Computed values

formula & symmetry & system & method & result \\
\hline
Sr2RhCd & Fm-3m & - & DFT (r2SCAN) & ⟨ε_2^inter⟩ (λ = 800–2500 nm) 20.9; mean absorption cross section per unit volume of a small sphere in water at wavelengths from 700 to 1350 nm 6.2 μm² per μm³; mean absorption cross section per unit volume of a small sphere in water at wavelengths from 400 to 700 nm 35.2 μm² per μm³ \\
tetragonal Na3IrB & P4/nmm & - & DFT (r2SCAN) & ⟨ε_2^inter⟩ (λ = 800–2500 nm) 3.7; mean absorption cross section per unit volume of a small sphere in water at wavelengths from 700 to 1350 nm 11.6 μm² per μm³; mean absorption cross section per unit volume of a small sphere in water at wavelengths from 400 to 700 nm 62.4 μm² per μm³ \\
rhombohedral InSn4Sb5 & R3m & - & r2SCAN+rVV10 & ⟨ε_2^inter⟩ (λ = 800–2500 nm) 105.7; mean absorption cross section per unit volume of a small sphere in water at wavelengths from 700 to 1350 nm 1.4 μm² per μm³; mean absorption cross section per unit volume of a small sphere in water at wavelengths from 400 to 700 nm 6.0 μm² per μm³ \\
orthorhombic CaNiIn2 & Cmcm & - & DFT (r2SCAN) & ⟨ε_2^inter⟩ (λ = 800–2500 nm) 26.7; mean absorption cross section per unit volume of a small sphere in water at wavelengths from 700 to 1350 nm 7.0 μm² per μm³; mean absorption cross section per unit volume of a small sphere in water at wavelengths from 400 to 700 nm 16.0 μm² per μm³ \\
cubic VRuIr6 & Fm-3m & - & DFT (r2SCAN) & ⟨ε_2^inter⟩ (λ = 800–2500 nm) 73.9; mean absorption cross section per unit volume of a small sphere in water at wavelengths from 700 to 1350 nm 2.6 μm² per μm³; mean absorption cross section per unit volume of a small sphere in water at wavelengths from 400 to 700 nm 6.7 μm² per μm³ \\
rhombohedral CdIn & R-3m & - & DFT (r2SCAN) & ⟨ε_2^inter⟩ (λ = 800–2500 nm) 77.6; mean absorption cross section per unit volume of a small sphere in water at wavelengths from 700 to 1350 nm 0.8 μm² per μm³; mean absorption cross section per unit volume of a small sphere in water at wavelengths from 400 to 700 nm 3.2 μm² per μm³ \\
orthorhombic Sn3TaO8 & Immm & wavelength: 633, thickness: 10 & DFT (r2SCAN) & ⟨ε_2^inter⟩ (λ = 800–2500 nm) 4.9 \\
orthorhombic Na4SrPd & Cmcm & - & DFT (r2SCAN) & ⟨ε_2^inter⟩ (λ = 800–2500 nm) 15.7; mean absorption cross section per unit volume of a small sphere in water at wavelengths from 700 to 1350 nm 5.2 μm² per μm³; mean absorption cross section per unit volume of a small sphere in water at wavelengths from 400 to 700 nm 84.1 μm² per μm³ \\
Na7SrMgPd & P4mm & - & DFT (r2SCAN) & ⟨ε_2^inter⟩ (λ = 800–2500 nm) 11.9; mean absorption cross section per unit volume of a small sphere in water at wavelengths from 700 to 1350 nm 2.7 μm² per μm³; mean absorption cross section per unit volume of a small sphere in water at wavelengths from 400 to 700 nm 99.9 μm² per μm³ \\
La4BiPdSe3 & R3m & - & r2SCAN+rVV10 & ⟨ε_2^inter⟩ (λ = 800–2500 nm) 9.1; mean absorption cross section per unit volume of a small sphere in water at wavelengths from 700 to 1350 nm 18.4 μm² per μm³; mean absorption cross section per unit volume of a small sphere in water at wavelengths from 400 to 700 nm 13.5 μm² per μm³ \\
Mg2Ti8N11 & P-1 & - & DFT (r2SCAN) & ⟨ε_2^inter⟩ (λ = 800–2500 nm) 12.4; mean absorption cross section per unit volume of a small sphere in water at wavelengths from 700 to 1350 nm 13.4 μm² per μm³; mean absorption cross section per unit volume of a small sphere in water at wavelengths from 400 to 700 nm 11.7 μm² per μm³ \\
trigonal Sb2Te & P-3m1 & - & r2SCAN+rVV10 & ⟨ε_2^inter⟩ (λ = 800–2500 nm) 17.9; mean absorption cross section per unit volume of a small sphere in water at wavelengths from 700 to 1350 nm 2.7 μm² per μm³; mean absorption cross section per unit volume of a small sphere in water at wavelengths from 400 to 700 nm 8.1 μm² per μm³ \\
Cr3Si-type Nb3Sb & - & - & DFT (r2SCAN) & ⟨ε_2^inter⟩ (λ = 800–2500 nm) 49.9; mean absorption cross section per unit volume of a small sphere in water at wavelengths from 700 to 1350 nm 3.6 μm² per μm³; mean absorption cross section per unit volume of a small sphere in water at wavelengths from 400 to 700 nm 9.9 μm² per μm³ \\
InSn4Sb7 & P-3m1 & - & r2SCAN+rVV10 & ⟨ε_2^inter⟩ (λ = 800–2500 nm) 59.9; mean absorption cross section per unit volume of a small sphere in water at wavelengths from 700 to 1350 nm 1.7 μm² per μm³; mean absorption cross section per unit volume of a small sphere in water at wavelengths from 400 to 700 nm 5.6 μm² per μm³ \\
Lu6SeS4 & C2/m & - & DFT (r2SCAN) & ⟨ε_2^inter⟩ (λ = 800–2500 nm) 34.2; mean absorption cross section per unit volume of a small sphere in water at wavelengths from 700 to 1350 nm 5.8 μm² per μm³; mean absorption cross section per unit volume of a small sphere in water at wavelengths from 400 to 700 nm 35.7 μm² per μm³ \\
orthorhombic Nd14Cu2P6S7 & Pmmm & - & DFT (r2SCAN) & ⟨ε_2^inter⟩ (λ = 800–2500 nm) 19.9; mean absorption cross section per unit volume of a small sphere in water at wavelengths from 700 to 1350 nm 16.0 μm² per μm³; mean absorption cross section per unit volume of a small sphere in water at wavelengths from 400 to 700 nm 22.1 μm² per μm³ \\
tetragonal GaAl2 & P4/nmm & - & r2SCAN+rVV10 & ⟨ε_2^inter⟩ (λ = 800–2500 nm) 66.7; mean absorption cross section per unit volume of a small sphere in water at wavelengths from 700 to 1350 nm 0.8 μm² per μm³; mean absorption cross section per unit volume of a small sphere in water at wavelengths from 400 to 700 nm 2.1 μm² per μm³ \\
orthorhombic VRuRh5Ir & Immm & - & DFT (r2SCAN) & ⟨ε_2^inter⟩ (λ = 800–2500 nm) 85.4; mean absorption cross section per unit volume of a small sphere in water at wavelengths from 700 to 1350 nm 2.0 μm² per μm³; mean absorption cross section per unit volume of a small sphere in water at wavelengths from 400 to 700 nm 6.2 μm² per μm³ \\
hexagonal MgAl5 & P63/mmc & - & DFT (r2SCAN) & ⟨ε_2^inter⟩ (λ = 800–2500 nm) 111.2; mean absorption cross section per unit volume of a small sphere in water at wavelengths from 700 to 1350 nm 0.7 μm² per μm³; mean absorption cross section per unit volume of a small sphere in water at wavelengths from 400 to 700 nm 2.9 μm² per μm³ \\
tetragonal Ca4AcIr & I4/m & - & DFT (r2SCAN) & ⟨ε_2^inter⟩ (λ = 800–2500 nm) 31.1; mean absorption cross section per unit volume of a small sphere in water at wavelengths from 700 to 1350 nm 6.0 μm² per μm³; mean absorption cross section per unit volume of a small sphere in water at wavelengths from 400 to 700 nm 39.6 μm² per μm³ \\
Hg2Tl3 & I-43d & - & DFT (r2SCAN) & ⟨ε_2^inter⟩ (λ = 800–2500 nm) 62.4; mean absorption cross section per unit volume of a small sphere in water at wavelengths from 700 to 1350 nm 2.9 μm² per μm³; mean absorption cross section per unit volume of a small sphere in water at wavelengths from 400 to 700 nm 20.4 μm² per μm³ \\
monoclinic Ni2RhIr2 & Cm & - & r2SCAN+rVV10 & ⟨ε_2^inter⟩ (λ = 800–2500 nm) 97.5; mean absorption cross section per unit volume of a small sphere in water at wavelengths from 700 to 1350 nm 1.8 μm² per μm³; mean absorption cross section per unit volume of a small sphere in water at wavelengths from 400 to 700 nm 7.4 μm² per μm³ \\
Pr2ZnGe4 & Pnma & - & DFT (r2SCAN) & ⟨ε_2^inter⟩ (λ = 800–2500 nm) 41.0; mean absorption cross section per unit volume of a small sphere in water at wavelengths from 700 to 1350 nm 4.1 μm² per μm³; mean absorption cross section per unit volume of a small sphere in water at wavelengths from 400 to 700 nm 13.0 μm² per μm³ \\
orthorhombic VRu2Rh8Ir & Pmm2 & - & DFT (r2SCAN) & ⟨ε_2^inter⟩ (λ = 800–2500 nm) 102.2; mean absorption cross section per unit volume of a small sphere in water at wavelengths from 700 to 1350 nm 1.9 μm² per μm³; mean absorption cross section per unit volume of a small sphere in water at wavelengths from 400 to 700 nm 6.4 μm² per μm³ \\